Simulation summary

We ran r2SCAN meta-GGA on Ca on an interstitial site at the Shockley partial with a 90° angle between Burgers vector and dislocation line in Si [Fd-3m] (Burgers vector 1/6⟨112⟩, line along ⟨110⟩, glide plane (111), core structure: glide set, with the double-period reconstruction, one defect per 15.4 Å of line) (remark: this method missed its lab check) and found that its E_b to the dislocation (E_b > 0 attractive), E_F − E_VBM = 0.07 eV is 2.08 eV and its E_b to the dislocation (E_b > 0 attractive), E_F − E_VBM = 0.59 eV is 2.13 eV.